Simulation summary

Crystal	Symmetry	Theory	E_f [eV atom⁻¹]
NiCo2Al3	P4/mmm, no. 123	MS-B86bl	-0.64